Computed values

| Crystal | Symmetry | Method | Result |
|---|---|---|---|
| RuH2Cl6 | C2/c | r2SCAN+rVV10 | volume 21.6 Å³ per atom |
| manganese iridium silicide (MnIrSi) | Pnma, no. 62 | r²SCAN | states at the Fermi level 0.050 per eV per atom |
| Ba2NiCuIn6 | R-3m | r²SCAN | electrons per atom (filled shells, In 5s) 1.3; band centre from the Fermi level (filled shells, In 5s) -5.59 eV; electrons per atom (filled shells, In 5p) 2.3; band centre from the Fermi level (filled shells, In 5p) -2.84 eV |
| Ir-Pt-Ga compound Ir$_3$PtGa$_4$ | P4/mmm, no. 123 | r²SCAN | states at Fermi level with spin-orbit coupling 0.22 per eV per atom |
| La$_4$SeSiTe$_2$ | P2/m, no. 10 | r2SCAN+rVV10 | electrons per atom (filled shells, La 5d) 2.1; band centre from the Fermi level (filled shells, La 5d) -2.76 eV; electrons per atom (filled shells, La 4f) 0.2; band centre from the Fermi level (filled shells, La 4f) -2.08 eV; electrons per atom (filled shells, Si 3p) 3.0; band centre from the Fermi level (filled shells, Si 3p) -1.49 eV |
| strontium scandium platinum arsenide (Sr$_2$ScPt$_3$As$_4$) | P-4m2, no. 115 | r²SCAN | unscreened plasma energy of free electrons 3.01 eV; least unscreened plasma energy over polarisations 1.21 eV; lowest plasmon 13.79 eV; sunlight absorbed by an opaque piece 53 %; daylight through a 10 nm film 37 %; width of hyperbolic range 0.00 eV |
| zirconium niobium germanide (Zr$_2$NbGe$_6$) | C222, no. 21 | r²SCAN | states at the Fermi level per eV per atom of its element (Zr 4d) 0.51; states at the Fermi level per eV per atom of its element (Nb 4d) 0.59; states at the Fermi level per eV per atom of its element (Ge 4s) 0.018; states at the Fermi level per eV per atom of its element (Ge 4p) 0.13 |
| sodium neptunium sulfide (Na$_4$NpS$_5$) | I4/m, no. 87 | HSE06 | computed least direct gap 1.56 eV |
| Mn-Ni compound MnNi$_5$ | P-62m, no. 189 | r²SCAN | formation energy -0.07 eV per atom |
| Ti-Ru-Zn compound Ti$_2$RuZn | P4/mmm, no. 123 | r²SCAN | plasma frequency 2.86 eV; rms Fermi velocity 3.79 ×10⁵ m/s; resistivity times mean free path 23.7 ×10⁻¹⁶ Ω m²; lowest plasma frequency 2.72 eV; highest plasma frequency 3.12 eV; resistivity times mean free path along best axis 19.6 ×10⁻¹⁶ Ω m² |
| strontium nickel antimonide (SrNi$_2$Sb$_2$) | I4/mmm, no. 139 | HSE06 | computed band gap 0.00 eV |
| YAuSe2 | Ama2 | r²SCAN | electron density of states mass 1.1 m_e; effective density of conduction states at 300 K 3e+19 per cm³; distance to the next conduction band 0.00 eV; hole mass 0.41 m_e; hole density of states mass 0.94 m_e; effective density of valence states at 300 K 2.3e+19 per cm³ |
| RbSb2(PO4)(SO4)2 | P-1 | r²SCAN | hole mass (at 7° from [1−11]) 1.7 m_e; hole mass (at 16° from b) 7.9 m_e; hole mass (at 21° from the normal to the bc plane) 22 m_e |
| CaAgSn2 | I4/mmm | r²SCAN | plasma frequency 4.09 eV; rms Fermi velocity 7.51 ×10⁵ m/s; resistivity times mean free path 23.5 ×10⁻¹⁶ Ω m²; lowest plasma frequency 4.04 eV; highest plasma frequency 4.18 eV; resistivity times mean free path along best axis 21.5 ×10⁻¹⁶ Ω m² |
| rhombohedral Fe$_7$Th$_2$ | - | r²SCAN | states at the Fermi level per eV per atom of its element (Th 6d) 0.54; states at the Fermi level per eV per atom of its element (Th 5f) 0.22; states at the Fermi level per eV per atom of its element (Fe 3d) 0.58 |
| Mg3PtZn | Pmmn | r²SCAN | interband ε2 (3 eV) 6.7; interband ε2 (5 eV) 3.2 |